Q: What does LAK on r2SCAN geometries give for an O atom (bonded to 4 In; to 3 In without the defect; 2.42 Å from the defect) at interstitial H (charge -1; as H on metal; nearest metals In at 1.8 Å, In at 2.0 Å, In at 2.4 Å, In at 3.2 Å and In at 3.6 Å) in amorphous In-Ga-Zn oxide (In:Ga:Zn = 4:1:1) (remark: such values missed their lab check; a learned potential made the glass; the structure isn't a minimum in HSE06; usually not the lowest form at this charge; includes a lasting rearrangement of the glass)?
A: The NQCC C_Q for ¹⁷O is 2.62 MHz.

Q: What does LAK on r2SCAN geometries give for an O atom (bonded to 3 In and 1 Ga; to 2 In and 1 Ga without the defect; 2.70 Å from the defect) at interstitial H (charge -1; as H on metal; nearest metals Zn at 1.7 Å, In at 1.9 Å, In at 3.4 Å, Zn at 3.5 Å and Ga at 3.5 Å) in low-density amorphous InGaZnO<sub>4</sub> (4.75 g/cm³) (remark: such values missed their lab check; a learned potential made the glass; usually not the lowest form at this charge; includes a lasting rearrangement of the glass)?
A: The NQCC C_Q for ¹⁷O is -4.20 MHz.

Q: What does r²SCAN give for an O atom (bonded to 2 In and 1 Ga; to 2 In, 1 Ga and 1 Zn without the defect; 3.66 Å from the defect) at an O vacancy (charge +2; the missing O was bonded to 1 In, 1 Ga and 2 Zn; nearest metals Zn at 2.6 Å, Zn at 2.9 Å, Ga at 3.1 Å, In at 3.1 Å and In at 3.4 Å) in amorphous multicomponent oxide with In, Ga and Zn cations in a mole ratio of 3:1:2 (remark: such values missed their lab check; a learned potential made the glass; includes a lasting rearrangement of the glass)?
A: The NQCC C_Q for ¹⁷O is 3.24 MHz and the electric field gradient asymmetry parameter is 0.26.

Q: What does HSE06 on r2SCAN geometries give for an O atom (bonded to 3 Zn; 3.59 Å from the defect) at interstitial H (charge -1; as H on metal; nearest metals Zn at 1.7 Å, Zn at 1.8 Å, Zn at 2.7 Å, Zn at 3.1 Å and Zn at 3.2 Å) in amorphous In-Ga-Zn oxide (In:Ga:Zn = 5:1:6) (remark: such values missed their lab check; a learned potential made the glass; usually not the lowest form at this charge)?
A: The NQCC C_Q for ¹⁷O is 4.37 MHz.

Q: What does r2SCAN with semicore states give for an O atom (bonded to 2 In and 1 Ga at 1.81 to 2.13 Å) in amorphous multicomponent oxide with In, Ga and Zn cations in a mole ratio of 2:1:1 (pristine structure from quench run 5) (remark: such values missed their lab check; a learned potential made the glass)?
A: The NQCC C_Q for ¹⁷O is 5.01 MHz.

Task: estimate the HSE06 on r2SCAN geometries result for an O atom (bonded to 3 Ga at 1.87 to 1.89 Å) in amorphous multicomponent oxide with In, Ga and Zn cations in a mole ratio of 1:3:2 (pristine structure from quench run 2) (remark: such values missed their lab check; a learned potential made the glass).
Answer: NQCC C_Q for ¹⁷O 6.23 MHz

Task: estimate the LAK on r2SCAN geometries result for an O atom (bonded to 3 In and 1 Zn at 2.07 to 2.34 Å) in amorphous multicomponent oxide with In, Ga and Zn cations in a mole ratio of 5:1:3 (pristine structure from quench run 2) (remark: such values missed their lab check; a learned potential made the glass).
Answer: NQCC C_Q for ¹⁷O 3.76 MHz

Task: estimate the r²SCAN result for an O atom (bonded to 3 Ga; 2.77 Å from the defect) at an O vacancy holding one H (charge +1; as H on metal; the missing O was bonded to 1 In and 2 Ga; nearest metals Ga at 1.9 Å, In at 2.5 Å, Ga at 2.9 Å, Ga at 2.9 Å and Ga at 3.3 Å) in amorphous multicomponent oxide with In, Ga and Zn cations in a mole ratio of 1:4:1 (remark: such values missed their lab check; a learned potential made the glass).
Answer: NQCC C_Q for ¹⁷O 5.47 MHz and electric field gradient asymmetry parameter 0.79

Task: estimate the r²SCAN result for an O atom (bonded to 2 In and 2 Zn; 2.72 Å from the defect) at interstitial H (charge +1; as a hydroxyl; nearest metals Zn at 2.3 Å, Zn at 2.4 Å, Zn at 2.4 Å, In at 2.5 Å and Ga at 3.0 Å) in amorphous In-Ga-Zn oxide (In:Ga:Zn = 4:2:3) (remark: such values missed their lab check; a learned potential made the glass; the sign means little, as η is near 1).
Answer: NQCC C_Q for ¹⁷O 1.66 MHz and electric field gradient asymmetry parameter 0.95

Q: What does r²SCAN give for an O atom (bonded to 4 In; 3.75 Å from the defect) at interstitial H (charge -1; as H on metal; nearest metals In at 1.8 Å, In at 1.9 Å, Ga at 2.8 Å, Ga at 3.0 Å and Ga at 3.7 Å) in amorphous In-Ga oxide (In:Ga = 3:1) (remark: such values missed their lab check; a learned potential made the glass; usually not the lowest form at this charge)?
A: The NQCC C_Q for ¹⁷O is 1.69 MHz and the electric field gradient asymmetry parameter is 0.88.

Q: What does r²SCAN give for an O atom (bonded to 3 Ga at 1.85 to 1.98 Å) (the higher in coupling of 2 such) in Ga<sub>2</sub>O<sub>3</sub> (amorphous) (pristine structure from quench run 4) (remark: such values missed their lab check; a learned potential made the glass)?
A: The NQCC C_Q for ¹⁷O is 6.68 MHz and the electric field gradient asymmetry parameter is 0.17.

Task: estimate the r²SCAN result for an O atom (bonded to 1 Ga and 2 Zn; 3.95 Å from the defect) at an O vacancy (charge +2; the missing O was bonded to 4 Zn; nearest metals Zn at 2.2 Å, Zn at 2.3 Å, Zn at 2.5 Å, Zn at 2.6 Å and Zn at 2.7 Å) in amorphous multicomponent oxide with In, Ga and Zn cations in a mole ratio of 1:3:6 (remark: such values missed their lab check; a learned potential made the glass).
Answer: NQCC C_Q for ¹⁷O 5.07 MHz and electric field gradient asymmetry parameter 0.54